Simulation summary

BaPd2Ge in Pmmn, (001) surface | the study of adsorption in the RPA (on RPBE's orbitals and structures) | ΔE_RPA (top − best non-top site) for H adsorption: 0.61 eV
rhombohedral strontium calcium oxide Sr4CaO5 in R-3m | r²SCAN+U, scaled to measurement | r²SCAN+U emission energy Eem of Mn²⁺: 2.06 eV
orthorhombic lithium copper oxide LiCu2O2 in Pnma | r²SCAN | net magnetic moment μ: 0.00 μ_B/atom
rhombohedral Se1 Te1 Zn2 in R3m | r²SCAN | average volume per atom: 25.6 Å3/atom
(111)-oriented orthorhombic molybdenum carbide Mo2C surface in Pbcn | r²SCAN | E_vac − EF: 3.90 eV [experimental value: Mo2C (phase not stated): work function = 4.74 eV]
Ac6OsO12 in R-3 | r²SCAN | calculated band-gap energy: 0.31 eV
HgSc16Ge7Se32 in P-43m | HSEsol | net magnetic moment μ: 0.00 μ_B/atom
monoclinic barium bismuth oxide Ba5Bi5O13 in C2 | r²SCAN+rVV10 | net magnetic moment μ: 0.00 μ_B/atom
monoclinic LaTaO4 in P21/c | r²SCAN | self-trapped hole level depth: 1.92 eV | STH binding energy: 0.696 eV
monoclinic lithium lanthanum ruthenium oxide LiLa2RuO6 in P2_1/c | HSE | B (HSE06): 105 GPa | shear modulus (HSE06): 59 GPa | E (HSE06): 149 GPa
orthorhombic Mg2 S2 Se1 Zn1 in Cmc2_1 | r²SCAN | crystal density: 3.13 g/cm^3 | energy relative to competing phases: 36 meV atom⁻¹ | cohesive energy of the solid: 3.59 eV per atom
(24-1)-oriented monoclinic S1 Sb1 Sc3 surface in C2/c | r²SCAN | γ_surf: 0.91 J/m2
AgBe7Sn8As16 in I-4 | r²SCANh | crystal density: 5.32 g/cm^3 | energy relative to competing phases: 30 meV atom⁻¹
cubic tin vanadium oxide SnV2O7 in Pa-3 | r²SCAN+rVV10 | net magnetic moment μ: 0.00 μ_B/atom
(11-22)-oriented hexagonal erbium silicide Er5Si3 surface in P6_3/mcm | r²SCAN | γ_surf: 1.34 J/m2
Cu2Mg11O13 in Immm | r²SCAN | average volume per atom: 9.2 Å3/atom